crystal & system & functional & remark & ionization potential (IP) [eV] \\
\hline
Bi$_{2}$SeTe$_{2}$ & ultrathin sheet, in-plane uniaxial ε = +1%, ⊥ shortest lattice translation & DFT-PBE & doubtful & 5.93 \\
W$_{2}$S$_{3}$Se & ultrathin sheet & HSEsol & doubtful & 5.76 \\
CrTiCl$_{6}$ & ultrathin sheet & DFT-PBEsol & - & 5.16 \\
SnSSe & ultrathin sheet & DFT-r2SCAN & - & 6.44 \\
SnZrS$_{4}$ & ultrathin sheet, in-plane uniaxial ε = -1%, ⊥ shortest lattice translation & DFT-HSE06 & - & 7.25 \\
PbO & sheet & DFT-PBE & - & 4.48 \\
YI3 & sheet, on the lattice of SbI3 & DFT (LDA) & - & 6.47 \\
Sn$_{2}$Ge$_{2}$P$_{2}$IBr & ultrathin sheet, ε$_{biax}$ = -1.5% in plane & DFT-HSE06 & doubtful & 5.28 \\
MoSe$_{2}$ & ultrathin sheet & DFT-PBE & - & 5.29 \\
GeSSe & sheet, +1.5% biaxial strain in its plane & DFT (LDA) & doubtful & 6.22 \\
BiSbSe$_{3}$ & ultrathin sheet & TPSS & - & 5.65 \\
InS & ultrathin sheet & DFT-r2SCAN & - & 5.97 \\